Computed values

1. tetragonal Sr2TiNbO6 (P4/mmm), (100) biaxial strain, ε = +2.4%: PET-MAD-S 1.6 (machine-learned potential) energy relative to the unstrained cell 14.83 meV/atom, mean in-plane stress, positive in tension 7.550 GPa
2. trigonal SiC (P3m1), (0001) biaxial strain, ε = +0.75%: GFN1-xTB (tight binding) energy relative to the unstrained cell 1.927 meV/atom, mean in-plane stress, positive in tension 3.599 GPa
3. rhombohedral ordered Ga1.5Al0.5O3 (R3), (0001) biaxial strain, ε = -3%: MACE-MPA-0 (machine-learned potential) energy relative to the unstrained cell 26.67 meV/atom, mean in-plane stress, positive in tension -15.36 GPa
4. orthorhombic ordered Ta0.5Nb0.5WO4 (Cmm2), (010) biaxial strain, ε = -1%: PET-OMat-S (machine-learned potential) (remark: doubtful: it relaxed to a cell whose proportions differ from the given one's by over 8%) energy relative to the unstrained cell 3.792 meV/atom, mean in-plane stress, positive in tension -4.994 GPa
5. orthorhombic PtNiGe2 (Pmc2_1), under uniaxial strain of -2.4% in the [010] direction: PET-OMat-S (machine-learned potential) energy relative to the unstrained cell 2.933 meV/atom, uniaxial stress, positive in tension -2.583 GPa
6. wurtzite AlN (P6_3mc), (0001) biaxial strain, ε = +1.2%: DFT-PBEsol energy relative to the unstrained cell 4.085 meV/atom, mean in-plane stress, positive in tension 5.143 GPa
7. cubic ordered BaZr0.5Ti0.5O3 (Fm-3m), [110] axis strained by +1.5%, remaining dimensions unchanged: PET-OMat-S+D3(BJ) (machine-learned potential) energy relative to the unstrained cell 2.796 meV/atom, uniaxial stress, positive in tension 4.243 GPa
8. Sc3Zn2CdGa3O12 (Cm), -1% uniaxial strain along [010]: DFT-PBEsol energy relative to the unstrained cell 0.651 meV/atom, uniaxial stress, positive in tension -1.652 GPa
9. trigonal ordered Hg0.25Zn0.75Te (P3m1), (11-20) biaxial strain, ε = +3%: DFT-r2SCAN energy relative to the unstrained cell 14.21 meV/atom, mean in-plane stress, positive in tension 2.501 GPa
10. tetragonal NiCu4Zn5 (P4/mmm), (001) biaxial strain, ε = +0.8%: PET-OMat-S (machine-learned potential) energy relative to the unstrained cell 0.239 meV/atom, mean in-plane stress, positive in tension 0.322 GPa
11. rhombohedral BiSb3SeTe5 (R3m), (0001) plane strained biaxially by +2%, remaining dimensions unchanged: MACE-MPA-0+D3(BJ) (machine-learned potential) energy relative to the unstrained cell 6.956 meV/atom, mean in-plane stress, positive in tension 1.710 GPa
12. GeHf2O6 (C222), -1% biaxial strain in the (100) plane: CHGNet 0.3.0 (machine-learned potential) energy relative to the unstrained cell 0.759 meV/atom, mean in-plane stress, positive in tension -0.551 GPa
13. In4PAsSb2 (P3m1), -2.25% biaxial strain in the (0001) plane, other dimensions held: DFT-PBEsol energy relative to the unstrained cell 13.72 meV/atom, mean in-plane stress, positive in tension -3.027 GPa
14. monoclinic ordered Hf0.25Zr0.5Ti0.25N (P2/m), (001) biaxial strain, ε = +3.6%: PET-OMAD-S (machine-learned potential) energy relative to the unstrained cell 32.31 meV/atom, mean in-plane stress, positive in tension 12.89 GPa
15. orthorhombic ordered Hf0.25Zr0.5Ti0.25O2 (C222), (001) biaxial strain, ε = +2.4%: PW91 energy relative to the unstrained cell 8.621 meV/atom, mean in-plane stress, positive in tension 4.140 GPa
16. tetragonal La2Sb (I4/mmm), (001) biaxial strain, ε = -1%: PET-OMat-S (machine-learned potential) energy relative to the unstrained cell 1.717 meV/atom, mean in-plane stress, positive in tension -0.853 GPa
17. Zn2SSe (P3m1), -1.5% biaxial strain in the (0001) plane: Stillinger-Weber (force field) energy relative to the unstrained cell 4.355 meV/atom, mean in-plane stress, positive in tension -2.241 GPa
18. MgZnSi2O6 (Cm), +1% biaxial strain in the (100) plane: DFT (LDA) energy relative to the unstrained cell 2.113 meV/atom, mean in-plane stress, positive in tension 3.408 GPa
19. SnSb2S2Te2, sheet, +1% biaxial strain in its plane: DFT-PBEsol energy relative to the unstrained cell 1.271 meV/atom, mean in-plane stress, positive in tension 1.035 N/m
20. CdZnSe2 (P3m1), -1% uniaxial strain along [1-100]: PET-OMat-S (machine-learned potential) energy relative to the unstrained cell 0.399 meV/atom, uniaxial stress, positive in tension -0.487 GPa
21. AlFeP2S6, 2D sheet, uniaxially strained by +2.4% along a shortest lattice vector, transverse dimensions unchanged: PET-OMat-S (machine-learned potential) energy relative to the unstrained cell 4.117 meV/atom, uniaxial stress, positive in tension 1.792 N/m
22. ordered WS1.5Se0.5, 2D sheet, +1% in-plane uniaxial strain perpendicular to the shortest lattice vector: Stillinger-Weber (force field) energy relative to the unstrained cell 1.109 meV/atom, uniaxial stress, positive in tension 1.215 N/m
23. Ge3Si3N8 (Cc), -0.75% biaxial strain in the (001) plane: MACE-MPA-0 (machine-learned potential) energy relative to the unstrained cell 1.529 meV/atom, mean in-plane stress, positive in tension -2.817 GPa
24. trigonal AlBN2 (P3m1), (0001) biaxial strain, ε = +1.5%: DFT-PBE energy relative to the unstrained cell 5.450 meV/atom, mean in-plane stress, positive in tension 7.471 GPa